DFT results

According to HSE06, a substitutional phosphorus impurity at the selenium site (PSe) in chalcopyrite AlAgSe2 (1 in 16) has a lattice constant a of 5.991 Å, a lattice constant c of 10.96 Å, a mean distance from the doped site to its 4 nearest neighbours of 2.399 Å and a change in volume per atom of -0.874 %. According to r²SCAN, tetragonal La2Mg (I4/mmm, No. 139) has a lattice constant a of 4.022 Å and a lattice constant c of 12.36 Å. At the HSE06 level, monoclinic PbLiCsSe2 (C2/m, No. 12) shows a lattice constant a of 15.94 Å, a lattice constant b of 4.496 Å, a lattice constant c of 9.947 Å, a density of 4.706 g/cm³, a mean distance to the nearest neighbour of 2.835 Å and a β of the conventional cell of 91.80 °. At the r²SCAN level, a hafnium substitutional (HfCo) in fcc Co (1 in 27) shows a lattice constant a of 3.550 Å, a mean distance from the doped site to its 12 nearest neighbours of 2.584 Å and a change in volume per atom of 3.254 %. At the r²SCAN level, tetragonal Au3CuTi2 (P4mm, No. 99) shows a lattice constant a of 3.368 Å, a lattice constant c of 8.476 Å, a density of 12.95 g/cm³, a mean distance to the nearest neighbour of 2.713 Å and a mean distance from Ti to its 10 nearest neighbours of 2.779 Å. At the r²SCAN level, Pb substituting for In in Mg2In3GaO8 (R-3m) (1 in 12) shows a lattice constant a of 6.274 Å, a lattice constant c of 15.18 Å, a mean distance from the doped site to its 6 nearest neighbours of 2.298 Å and a change in volume per atom of 1.198 %. At the r²SCAN level, rhombohedral Al4Co2Rh (R-3m, No. 166) shows a lattice constant a of 4.070 Å, a lattice constant c of 19.46 Å, a density of 5.865 g/cm³, a mean distance to the nearest neighbour of 2.426 Å and a shortest distance between two atoms of 2.402 Å. According to r²SCAN+rVV10, cubic PbCl2 (Fm-3m, No. 225) has a lattice constant a of 6.961 Å. According to r²SCAN+D3(BJ), monoclinic PtHf3Se8 (C2/m, No. 12) has a lattice constant a of 13.98 Å, a lattice constant b of 3.742 Å and a lattice constant c of 12.62 Å. At the HSE06 level, monoclinic SnZnAsSb (Cc, No. 9) shows a lattice constant a of 8.640 Å, a lattice constant b of 8.638 Å, a lattice constant c of 7.460 Å, a density of 5.556 g/cm³, a mean distance to the nearest neighbour of 2.567 Å and a β of the conventional cell of 125.1 °. At the r²SCAN level, a substitutional gallium impurity at the tin site (GaSn) in cubic SnNbK2O6 (Fm-3m, No. 225) (1 in 4) shows a lattice constant a of 8.051 Å, a mean distance from the doped site to its 6 nearest neighbours of 2.018 Å and a change in volume per atom of -1.186 %. According to r²SCAN+D3(BJ), Bi substituting for Te (next to 3 Ti) in TiPtTe4 (P-3m1) (1 in 16) has a lattice constant a of 3.935 Å, a lattice constant c of 11.83 Å, a mean distance from the doped site to its 3 nearest neighbours of 2.889 Å and a change in volume per atom of -0.185 %. According to r²SCAN, NaBiTi2O6 (P4mm) has a lattice constant a of 5.359 Å. According to r²SCAN, orthorhombic Co4ZrHf2Si4 (Immm, No. 71) has a lattice constant a of 3.743 Å, a lattice constant b of 6.427 Å and a lattice constant c of 12.56 Å. According to r²SCAN, FeCo6Ge (P-6m2) has a lattice constant a of 5.008 Å and a lattice constant c of 4.102 Å. According to PBEsol, rhombohedral BiAs3 (R-3m, No. 166) has a lattice constant a of 7.999 Å and a lattice constant c of 10.97 Å.